{"formula": "interstitial H in amorphous In-Si oxide (In:Si = 14:1)", "xc": "DD-PBE0", "remark": "a learned potential made the glass; the activation energy is too high, to judge by measurements on In-Ga-Zn oxides", "standard deviation over samples of the long-range migration barrier from the deepest site, charge +1 [eV]": 0.12}